Calculated properties

| Compound | System | Method | Remark | ¹³⁹La A-tensor principal component (smallest in magnitude) [MHz] | Intermediate-magnitude principal value of the ¹³⁹La hyperfine tensor [MHz] | Largest-magnitude principal value of the HFC tensor A(¹³⁹La) [MHz] |
|---|---|---|---|---|---|---|
| A-type La2O3 | vacancy–F defect pair (VLa–FO), charge -3, spin 1/2, on the O site with 4 La at a mean 2.39 Å, about Cs symmetry, nucleus: La with 7 O at 2.33 to 2.70 Å, 3.87 Å from the atom with the most spin, mean of 2 alike | HSE06 | hardly checked against measurements for such a metal; the orbital term is left out, and may be large; the isotropic part lacks core polarization | 17.2 | 17.8 | 18.4 |